[r2SCAN+rVV10] hexagonal Mg (10-10) deposited on cubic NaH (100): shortest nearest-neighbour distance across the interface = 2.07 Å, interface dipole (ID) = 1.87 eV
[r2SCAN+rVV10] cubic Ag (111) deposited on trigonal SrZn2P2 (10-11), coincidence cell 4: shortest nearest-neighbour distance across the interface = 2.59 Å, interface dipole (ID) = 1.35 eV
[r2SCAN+rVV10] cubic Pd (100) deposited on orthorhombic MgTe2O5 (110), coincidence cell 2: shortest nearest-neighbour distance across the interface = 2.09 Å, interface dipole (ID) = -0.394 eV
[r2SCAN+rVV10] cubic Ta (110) deposited on orthorhombic SiSe2 (010): shortest nearest-neighbour distance across the interface = 2.49 Å, interface dipole (ID) = -0.167 eV